Computed values

KNO2 [P21/c] by r²SCAN => ΔHf -1.0 eV atom⁻¹ [experimental value: KNO2 (rhombic): formation enthalpy -88.39 kcal/mol, or -0.9582 eV/atom (298 K)]
HeTi8 [P3m1], spin-unpolarized by r²SCAN => ΔHf 0.3 eV atom⁻¹